Simulation summary

With r2SCAN+rVV10, we obtain for the Mg2SiO4(100)–Pt3Sn(111) interface (remark: this method failed a lab check: a work of adhesion's change between two substrates) a reversible work per unit area to separate the interface into two free surfaces of 1.14 J/m2, a work of adhesion (capped at twice the metal surface energy) of 1.14 J/m2 and a θc of 109 degrees. Calculations on the palmierite-type Ba3P2O8(01-15)/monoclinic AlGa3N4(010) [wurtzite (11-20)] heterojunction with r2SCAN+rVV10 with HSE06 band edges yield a VBM of Ba3P2O8 relative to AlGa3N4 of -2.06 eV and a CBM of Ba3P2O8 relative to AlGa3N4 of 1.27 eV. With r2SCAN+rVV10, we obtain for orthorhombic InGaN2(100) [wurtzite (11-20)] covered by cubic GaP(110) a work per unit area to separate the interface into two free surfaces of 1.30 J/m2, a smallest cross-interface atomic separation of 1.73 Å and a potential step due to the interface dipole of 0.52 eV. With DFT-r2SCAN, we obtain for crystalline Mo3Ta on amorphous ZrO2 with 4.5 O/nm² between them (remark: a learned potential made the glass; this method failed its lab check) a WF_eff of 3.919 eV. With dielectric-dependent PBE0, we obtain for the amorphous Sc0.8Y0.2O1.5–InGaAs2 interface (remark: a learned potential made the glass; this method failed its lab check) a calculated band-gap energy of the gate insulator of 5.955 eV. Calculations on trigonal CaCd2As2(0001) covered by hexagonal WC(10-11) with r2SCAN+rVV10 (remark: this method failed a lab check: work of separation) yield a work per unit area to separate the interface into two free surfaces of 2.31 J/m2. Calculations on the tetragonal AlInAs2(100) [zincblende (110)]/tetragonal La2O2Te(103) heterojunction with r2SCAN+rVV10 with HSE06 band edges yield a VBM of AlInAs2 relative to La2O2Te of 0.35 eV and a CBM of AlInAs2 relative to La2O2Te of -0.87 eV. Calculations on cubic CaF2(111) covered by hexagonal ZnS(0001)A [4H polytype] with r2SCAN+rVV10 yield a smallest cross-interface atomic separation of 2.04 Å and a potential step due to the interface dipole of 0.95 eV. With r2SCAN+rVV10, we obtain for orthorhombic perovskite SrRuO3(100) covered by cubic LaAlO3(110) (distorted by relaxation) (remark: this method missed its lab check) a zero-frequency relative permittivity of the film in the normal direction of 27.1. With r2SCAN+rVV10, we obtain for P-6m2 TaN(10-11) on Pnma PtSi(101) a work per unit area to separate the interface into two free surfaces of 3.81 J/m2, a smallest cross-interface atomic separation of 2.57 Å and a Φ(TaN) − Φ(PtSi) of -0.70 eV. With r2SCAN+rVV10, we obtain for rhombohedral LaAlO3(01-12) covered by rock-salt PaN(100) a smallest cross-interface atomic separation of 2.23 Å. With r2SCAN+rVV10, we obtain for cubic SrO(100) covered by tetragonal PbTiO3(100) a work per unit area to separate the interface into two free surfaces of 1.21 J/m2, a smallest cross-interface atomic separation of 1.94 Å and a potential step due to the interface dipole of 2.68 eV.